Computed values

monoclinic Cu2Ni3Pt [C2/m]
functional: DFT-r2SCAN
mean bond length at the Pt site for 12-fold coordination: 2.554 Å
mean bond length at the Cu site for 12-fold coordination: 2.550 Å